Q: What does r²SCAN give for Zr₂VAl₃ (R3̄m)?
A: The net moment is 0.00 μB/atom.